Calculated properties

formula	symmetry	experiment	functional	largest ω$_{LO}$ among the polar modes [cm⁻¹]
Sr3Si2As4	C2/c	-	r2SCAN and r2SCAN+rVV10	476
monoclinic potassium ditungstate (K$_{2}$W$_{2}$O$_{7}$)	P2$_{1}$/c	-	r2SCAN	927
trigonal TaCaAsO$_{6}$	P$\bar{3}$1c	-	r2SCAN	736
Y2MgPdO6	P21/c	-	r2SCAN	688
orthorhombic TaMgBaN$_{3}$	Cmcm	-	r2SCAN	858
trigonal V$_{2}$Sc$_{4}$O$_{9}$	P$\bar{3}$c1	-	r2SCAN+U and HSE06	746
orthorhombic BeSiN2	Pna21	-	r2SCAN	1105
HgZnS2	Cm	-	r2SCAN	328
rhombohedral Ga$_{2}$Mg$_{3}$Se$_{6}$	R3	-	r2SCAN and r2SCAN+rVV10	356
wurtzite-derived Mg$_{2}$SbN$_{3}$	Cmc2$_{1}$	-	r2SCAN	805
monoclinic strontium hypophosphite (Sr(H$_{2}$PO$_{2}$)$_{2}$)	C2/c	-	r2SCAN and r2SCAN+rVV10	2447
orthorhombic rhodium vanadate (RhVO$_{4}$)	Cmcm	-	r2SCAN	951
hexagonal Mo$_{2}$Rb$_{3}$Cl$_{9}$	P6$_{3}$/mmc	-	r2SCAN+U+rVV10 and HSE06	348
triclinic Fe$_{11}$O$_{12}$	P$\bar{1}$	-	r2SCAN+U and HSE06	607
trigonal Mo$_{2}$NaCs$_{3}$O$_{8}$	P$\bar{3}$m1	-	r2SCAN	930
ThO2	Fm-3m	zone-centre LO phonon 568 cm⁻¹ (fluorite)	r2SCAN	576
monoclinic NH$_{4}$NaPO$_{3}$F·H$_{2}$O	Pc	-	r2SCAN and r2SCAN+rVV10	3613
monoclinic gallium metaphosphate (GaP$_{3}$O$_{9}$)	P2$_{1}$/c	-	r2SCAN	1347
monoclinic In$_{2}$Ag$_{2}$SeS$_{3}$	C2	-	r2SCAN and r2SCAN+rVV10	342
PtGeSe3	C2/m	-	r2SCAN and r2SCAN+rVV10	308
triclinic Sn$_{2}$FeF$_{6}$	P$\bar{1}$	-	r2SCAN+U+rVV10 and HSE06	464
monoclinic MnRbF$_{4}$	P2$_{1}$/c	-	r2SCAN+U and HSE06	703
triclinic Nb$_{3}$Y$_{11}$O$_{24}$	P1	-	r2SCAN	789
triclinic C$_{6}$H$_{12}$MnO$_{14}$P$_{2}$	P$\bar{1}$	-	r2SCAN+U+rVV10 and HSE06	3646